## Ba2IrO6 (Fm-3m), +3% biaxial strain in the (110) plane
DFT (PBEsol) results
V/N: 15.1 Å³ per atom

## MoMnAs (F-43m)
DFT (PBEsol) results
V/N: 14.5 Å³ per atom

## MoIr5Si4 (P4/mmm)
DFT (PBEsol) results
V/N: 13.3 Å³ per atom

## Cr3Mo5 (Im-3m)
DFT (PBEsol) results
V/N: 13.9 Å³ per atom